[HSE03] La2YLuO6 in No. 6, on the lattice of La2YScO6: theoretical VBM–CBM gap = 4.36 eV
[HSE06@PBE] α-gallium(III) oxide in No. 167, +3% shear strain between [0001] and [1-100]: theoretical VBM–CBM gap = 4.39 eV [measured: unstrained Ga2O3 (α, corundum, R-3c): band gap 5.1 eV]